DFT results

surface reaction CH₃CH₂I_ads → CH₃CHI_ads + H_ads on Rh(111) with 9.9 × 10¹⁴ cm⁻² of preadsorbed F, slab cell with a surface area of 1.01 nm² by harmonic transition-state theory on optB88-vdW//rev-vdW-DF2 (remark: the same calculation in rev-vdW-DF2 missed its lab check on clean surfaces' barriers; any barrier to entering the layer is left out) -> log10 of the reactive sticking coefficient at 300 °C, neglecting site blocking by the layer 0.0
the reaction AlH2(EtCp)* → AlH(EtCp)* + H* on Al/Ru-terminated RuAl(110) by harmonic transition-state theory on rev-vdW-DF2 (remark: this method missed its lab check on barriers) -> reactive sticking coefficient at 300 °C (log10) 0.0
CH₃CH₂OH* → CH₂CH₂OH* + H* on EtCp-precovered Ir(111) (1.9 EtCp/nm²), slab cell with a surface area of 1.61 nm² by harmonic transition-state theory on optB88-vdW//rev-vdW-DF2 (remark: the same calculation in rev-vdW-DF2 missed its lab check on clean surfaces' barriers; any barrier to entering the layer is left out) -> log10 of the reactive sticking coefficient at 300 °C, neglecting site blocking by the layer -5.8
SiH₂I₂(ads) → SiH₂I(ads) + I(ads) on Si-terminated NbSi₂(101̄2) at an I precoverage of 5.2 nm⁻², slab cell with a surface area of 1.53 nm² by harmonic transition-state theory on rev-vdW-DF2 (remark: this method missed its lab check on clean surfaces' barriers; a lower path, on which other bonds change too, may exist) -> log10 of the reactive sticking coefficient at 300 °C, neglecting site blocking by the layer -8.5
fragmentation of adsorbed Si₂Cl₆ into adsorbed SiCl₂SiCl₃ and one chlorine adatom on the Si-terminated (111) face of C54 TiSi₂ precovered with bromine at an areal density of 8.8 atoms/nm², slab cell with a surface area of 1.36 nm² by harmonic transition-state theory on RPBE//rev-vdW-DF2 (remark: the layer has a lower arrangement that the search missed; the barrier may be too high, as the path starts above the reactants' lowest state; the surface itself rearranges; counts from the reactant's rearranged layer; the top may be too high, as its layer is in a higher form than the reactant's; the search may have missed a lower arrangement of the layer; may include a further rebuilding of the surface; the layer is metastable; the barrier may be too low, as DFT didn't follow the whole path; may be too fast, as any rise to the separated fragments isn't counted) -> log10 of the reactive sticking coefficient at 300 °C, neglecting site blocking by the layer -41.2
SiH₂I₂* dissociation into SiHI₂* and H* on the Si-terminated (112) surface of tetragonal WSi₂ with 8.0 preadsorbed Cl atoms per nm², slab cell with a surface area of 1.24 nm² by harmonic transition-state theory on r2SCAN+rVV10//rev-vdW-DF2 (remark: the same calculation in rev-vdW-DF2 missed its lab check on clean surfaces' barriers; the layer has a lower arrangement that the search missed; the surface itself rearranges; counts from the reactant's rearranged layer; the top may be too high, as its layer is in a higher form than the reactant's; may include a further rebuilding of the surface; no saddle was found on the path) -> log10 of the reactive sticking coefficient at 300 °C, neglecting site blocking by the layer -12.7
breakup of surface-bound RuCl₂(CO)₃ into adsorbed RuCl₂(CO)₂ and CO fragments on the (0001) face of ruthenium already carrying 3.9 CH₃ per square nanometer, slab cell with a surface area of 1.02 nm² by harmonic transition-state theory on RPBE//rev-vdW-DF2 (remark: may be too fast, as any rise to the separated fragments isn't counted) -> log10 of the reactive sticking coefficient at 300 °C, neglecting site blocking by the layer 0.0
the reaction SiH3Cl* → SiH3* + Cl* on Ni/Si-terminated NiSi(111) precovered with 2.6 PF3 per nm², 1.16 nm² cell by harmonic transition-state theory on r2SCAN+rVV10//rev-vdW-DF2 (remark: the same calculation in rev-vdW-DF2 missed its lab check on clean surfaces' barriers; any barrier to entering the layer is left out) -> log10 of the reactive sticking coefficient at 300 °C, neglecting site blocking by the layer -5.6
step Mo((CH₃)₃CN)2(N(CH₃)₂)2* ⟶ Mo((CH₃)₃CN)(N(CH₃)₂)2* + (CH₃)₃CN* over Mo(321) bearing 5.4 × 10¹⁴ CH₃ cm⁻², slab cell with a surface area of 1.67 nm² by harmonic transition-state theory on r2SCAN+rVV10//rev-vdW-DF2 (remark: the same calculation in rev-vdW-DF2 missed its lab check on clean surfaces' barriers; the barrier may be far too high, as the path may not begin at the reactant's lowest pose; the layer rearranges into a higher form than its reference, and a lower one may exist; the search may have missed a lower arrangement of the layer; no saddle was found on the path; may be too fast, as any rise to the separated fragments isn't counted) -> log10 of the reactive sticking coefficient at 300 °C, neglecting site blocking by the layer 0.0
SiH₄* → SiH₃* + H* on NiSi₂(111), Si-terminated, 1.7 PF₃ nm⁻² precoverage, slab cell with a surface area of 1.15 nm² by harmonic transition-state theory on RPBE//rev-vdW-DF2 -> log10 of the reactive sticking coefficient at 300 °C, neglecting site blocking by the layer -10.3
CH₃CHCH₂* → CH₂CHCH₂* + H* step on the (101) face of Al/Cu-terminated θ-CuAl₂ by harmonic transition-state theory on RPBE//rev-vdW-DF2 -> reactive sticking coefficient at 300 °C (log10) -11.2
reaction RhCl(CO)2* → RhCl(CO)* + CO* on Si-terminated MnP-type RhSi(011) (axes b < a < c) precovered with 7.6 CH3 per nm², slab cell with a surface area of 1.58 nm² by harmonic transition-state theory on rev-vdW-DF2 (remark: this method missed its lab check on clean surfaces' barriers; the layer rearranges into a higher form than its reference, and a lower one may exist; the search may have missed a lower arrangement of the layer; the barrier may be far too high, as the top wasn't joined to the reactant; no saddle, as the path falls straight to the products; may be too fast, as any rise to the separated fragments isn't counted) -> log10 of the reactive sticking coefficient at 300 °C, neglecting site blocking by the layer 0.0
reaction SiH3N(CH3)2* → SiH2N(CH3)2* + H* on Si-terminated IrSi(011) (axes b < a < c) precovered with 2.5 CH2CHCH2 per nm², slab cell with a surface area of 1.57 nm² by harmonic transition-state theory on r2SCAN+rVV10//rev-vdW-DF2 (remark: the same calculation in rev-vdW-DF2 missed its lab check on clean surfaces' barriers; the layer rearranges into a higher form than its reference, and a lower one may exist; any barrier to entering the layer is left out; may be too fast, as any rise to the separated fragments isn't counted) -> log10 of the reactive sticking coefficient at 300 °C, neglecting site blocking by the layer -3.6
reaction TiBr4* → TiBr3* + Br* on Al-terminated γ-TiAl(110) precovered with 6.6 C2H5 per nm², slab cell with a surface area of 1.37 nm² by harmonic transition-state theory on rev-vdW-DF2 (remark: this method missed its lab check on clean surfaces' barriers; the barrier may be too high, as the path starts above the reactants' lowest state; the surface itself rearranges; the layer rearranges into a higher form than its reference, and a lower one may exist; may include a further rebuilding of the surface; may be too fast, as any rise to the separated fragments isn't counted) -> log10 of the reactive sticking coefficient at 300 °C, neglecting site blocking by the layer -17.5
reaction Co(Me-amd)2* → Co(Me-amd)* + Me-amd* on Si-terminated CoSi2(111) precovered with 8.1 H per nm², 1.49 nm² cell, Me-amd: N,N'-dimethylacetamidinate by harmonic transition-state theory on r2SCAN+rVV10//rev-vdW-DF2 (remark: the same calculation in rev-vdW-DF2 missed its lab check on clean surfaces' barriers; the layer has a lower arrangement that the search missed; the saddle has no imaginary mode on a rigid slab; may be too fast, as any rise to the separated fragments isn't counted; may be bound too weakly, as this method favours another spin) -> log10 of the reactive sticking coefficient at 300 °C, neglecting site blocking by the layer 0.0
reaction ScCp3* → Sc(cyclo[CCHCHCHCH])Cp2* + H* on Al/Sc-terminated Al3Sc(111) precovered with 2.5 CH3CH(CH2)CH3 per nm², slab cell with a surface area of 2.03 nm² by harmonic transition-state theory on rev-vdW-DF2 (remark: this method missed its lab check on clean surfaces' barriers; any barrier to entering the layer is left out; may be too fast, as any rise to the separated fragments isn't counted) -> log10 of the reactive sticking coefficient at 300 °C, neglecting site blocking by the layer 0.0
the reaction Si3H8* → SiH3SiHSiH3* + H* on Si-terminated Mo3Si(110) precovered with 3.7 N(CH3)2 per nm², 1.35 nm² cell by harmonic transition-state theory on optB88-vdW//rev-vdW-DF2 (remark: the same calculation in rev-vdW-DF2 missed its lab check on clean surfaces' barriers; the layer rearranges into a higher form than its reference, and a lower one may exist; the search may have missed a lower arrangement of the layer) -> log10 of the reactive sticking coefficient at 300 °C, neglecting site blocking by the layer 0.0
reaction AlH3(N(CH3)3)* → AlH3* + N(CH3)3* on Al-terminated Al3Ta(110) precovered with 17.9 Ta per nm², slab cell with a surface area of 1.4 nm² by harmonic transition-state theory on RPBE//rev-vdW-DF2 (remark: may be too fast, as any rise to the separated fragments isn't counted; further bonds break past the saddle) -> reactive sticking coefficient at 300 °C (log10) 0.0